Computed values

DFT-r2SCAN gives BeFeCrO4 in Pnma a D_calc of 4.67 g/cm3, an energy relative to the most stable decomposition products of 52 meV/atom and a cohesive energy per atom of 5.61 eV/atom.